Computed values

[r²SCAN] monoclinic Ga2O3, C–vacancy defect pair (CO–VO), at O sites with 4 Ga neighbors (average 2.01 Å) and 3 Ga neighbors (average 1.87 Å), spin moment 1 μB in the +3 charge state and 0 μB in the +2 charge state (remark: one charge is never the lowest (negative U); the pair isn't bound at some charges; the host also self-traps holes; from an extrapolated curve; such barriers missed their lab check, and real ones can be far lower): nonradiative hole capture barrier in the Marcus approximation, charge state +2 before capture = 0.12 eV